Simulation summary

Compound  Space group  Case  Functional  Result  observed
cubic TiRuAl₂  F-43m, No. 216  at 12 GPa  B1WC  volume 13.2 Å^3/atom  -
trigonal B₃P₂Bi  P3m1, No. 156  on the lattice of B3P2Sb  r2SCAN  average DOS within approximately ±0.4 eV of the Fermi level 0.075 states/eV per atom  -
tetragonal RhPd  P4/mmm, No. 123  on the lattice of RhNi  PBEsol  electrical resistivity at 300 K 3.6 uOhm cm  -
cubic lithium antimonide  Fm-3m, No. 225  -  PBEsol  calculated band gap 0.71 eV  band gap = 1.25 eV (β)